Computed values

- ordered Sn0.5Si0.5C [P-4m2, #115]: DFT (PBE) SiC–SnC mixing energy (F-43m endmembers as reference) 105.3 meV per atom
- ordered Sn0.25Si0.75C [P-43m, #215]: PBE+rVV10L (remark: doubtful: it includes the strain energy of another functional's geometry) SiC–SnC mixing energy (F-43m endmembers as reference) 94.12 meV per atom